{"formula": "Ca2Au", "sg": "Pnma, orthorhombic", "xc": "r²SCAN", "colour CIELAB (L*)": 87, "colour CIELAB (a*)": -2, "colour CIELAB (b*)": 2, "colour CIELAB (C*)": 3}
{"formula": "NiPd2Te2", "sg": "Ibam, orthorhombic", "xc": "r²SCAN", "colour CIELAB (L*)": 81, "colour CIELAB (a*)": 1, "colour CIELAB (b*)": 7, "colour CIELAB (C*)": 7}
{"formula": "Sc8GeP3Te4", "sg": "R-3m, rhombohedral", "xc": "r²SCAN", "colour CIELAB (L*)": 66, "colour CIELAB (a*)": 3, "colour CIELAB (b*)": 2, "colour CIELAB (C*)": 3}
{"formula": "Sr2Pd3AgSn4", "sg": "P-4m2", "xc": "r²SCAN", "colour CIELAB (L*)": 84, "colour CIELAB (a*)": -2, "colour CIELAB (b*)": 18, "colour CIELAB (C*)": 18}
{"formula": "YPd5Si2", "sg": "Immm, orthorhombic", "xc": "r²SCAN", "colour CIELAB (L*)": 82, "colour CIELAB (a*)": -1, "colour CIELAB (b*)": 7, "colour CIELAB (C*)": 7}
{"formula": "V5CoIr4", "sg": "P4/mmm, tetragonal", "xc": "r²SCAN", "colour CIELAB (L*)": 81, "colour CIELAB (a*)": 0.00, "colour CIELAB (b*)": -2, "colour CIELAB (C*)": 2}
{"formula": "Zr3RhS", "sg": "Cmcm, orthorhombic", "xc": "r²SCAN", "colour CIELAB (L*)": 79, "colour CIELAB (a*)": -2, "colour CIELAB (b*)": 10, "colour CIELAB (C*)": 10}
{"formula": "zirconium disilicide", "sg": "Fddd, orthorhombic", "xc": "r²SCAN", "colour CIELAB (L*)": 78, "colour CIELAB (a*)": 0.00, "colour CIELAB (b*)": 2, "colour CIELAB (C*)": 2}
{"formula": "Sc8CoZn3", "sg": "P63mc", "xc": "r²SCAN", "colour CIELAB (L*)": 76, "colour CIELAB (a*)": 3, "colour CIELAB (b*)": -1, "colour CIELAB (C*)": 3}
{"formula": "MgNi3Al2", "sg": "P4/mmm", "xc": "r²SCAN", "colour CIELAB (L*)": 72, "colour CIELAB (a*)": 6, "colour CIELAB (b*)": -4, "colour CIELAB (C*)": 7}
{"formula": "Y2C2Te", "sg": "C2/c, monoclinic", "xc": "r²SCAN", "colour CIELAB (L*)": 62, "colour CIELAB (a*)": 7, "colour CIELAB (b*)": 4, "colour CIELAB (C*)": 8}
{"formula": "YMgRhCu", "sg": "F-43m", "xc": "r²SCAN", "colour CIELAB (L*)": 77, "colour CIELAB (a*)": 1, "colour CIELAB (b*)": 6, "colour CIELAB (C*)": 6}
{"formula": "La2Ir5Ga2", "sg": "R-3m, rhombohedral", "xc": "r²SCAN", "colour CIELAB (L*)": 82, "colour CIELAB (a*)": 0.00, "colour CIELAB (b*)": 4, "colour CIELAB (C*)": 4}
{"formula": "Mg8In3Ga2", "sg": "Cmmm, orthorhombic", "xc": "r²SCAN", "colour CIELAB (L*)": 85, "colour CIELAB (a*)": -2, "colour CIELAB (b*)": -5, "colour CIELAB (C*)": 5}
{"formula": "SrMg3Rh", "sg": "Pm-3m, cubic", "xc": "r²SCAN", "colour CIELAB (L*)": 72, "colour CIELAB (a*)": 2, "colour CIELAB (b*)": -4, "colour CIELAB (C*)": 5}
{"formula": "Mg6Ag2In", "sg": "Immm, orthorhombic", "xc": "r²SCAN", "colour CIELAB (L*)": 93, "colour CIELAB (a*)": 0.00, "colour CIELAB (b*)": 0.00, "colour CIELAB (C*)": 1}
{"formula": "Ca2Rh3PdSn4", "sg": "P-4m2", "xc": "r²SCAN", "colour CIELAB (L*)": 79, "colour CIELAB (a*)": 1, "colour CIELAB (b*)": 12, "colour CIELAB (C*)": 12}
{"formula": "BaLaNi4Si2", "sg": "P-6m2, hexagonal", "xc": "r²SCAN", "colour CIELAB (L*)": 76, "colour CIELAB (a*)": 2, "colour CIELAB (b*)": 6, "colour CIELAB (C*)": 6}
{"formula": "W3MoTe2Se4S2", "sg": "P3m1, trigonal", "xc": "r²SCAN+rVV10", "colour CIELAB (L*)": 70, "colour CIELAB (a*)": 0.00, "colour CIELAB (b*)": -3, "colour CIELAB (C*)": 3}
{"formula": "Zr3Cu4Sn4", "sg": "I-42m, tetragonal", "xc": "r²SCAN", "colour CIELAB (L*)": 74, "colour CIELAB (a*)": 3, "colour CIELAB (b*)": 2, "colour CIELAB (C*)": 4}
{"formula": "VIr2Pt", "sg": "Ama2, orthorhombic", "xc": "r²SCAN", "colour CIELAB (L*)": 85, "colour CIELAB (a*)": -1, "colour CIELAB (b*)": -3, "colour CIELAB (C*)": 3}
{"formula": "Ba12Ga3O4", "sg": "Im-3, cubic", "xc": "r²SCAN+rVV10", "colour CIELAB (L*)": 69, "colour CIELAB (a*)": 1, "colour CIELAB (b*)": -2, "colour CIELAB (C*)": 2}
{"formula": "Zr2AlB2", "sg": "Cmmm", "xc": "r²SCAN", "colour CIELAB (L*)": 74, "colour CIELAB (a*)": 1, "colour CIELAB (b*)": -2, "colour CIELAB (C*)": 3}
{"formula": "Sr3PtP4", "sg": "Immm, orthorhombic", "xc": "r²SCAN", "colour CIELAB (L*)": 65, "colour CIELAB (a*)": 5, "colour CIELAB (b*)": 4, "colour CIELAB (C*)": 6}